V2Al2O7 (C2/c, monoclinic), neutral vanadium monovacancy, pure-element reservoirs, 44-atom supercell by GGA-PBEsol -> defect formation enthalpy ΔHf 4.99 eV
Al4Ir5Ta (P4/mmm, tetragonal), neutral Al on the Ir site (8-fold site), pure-element reservoirs, 40-atom supercell by PET-MAD-S 1.6 (machine-learned potential) -> defect formation enthalpy ΔHf 2.20 eV
AuYSi (P63mc, hexagonal), neutral Au monovacancy, pure-element reservoirs, 24-atom supercell by MS0 -> defect formation enthalpy ΔHf 2.26 eV
AlRu4TaTi2 (R3m, rhombohedral), neutral Ta monovacancy, pure-element reservoirs, 32-atom supercell by r²SCAN -> defect formation enthalpy ΔHf 4.87 eV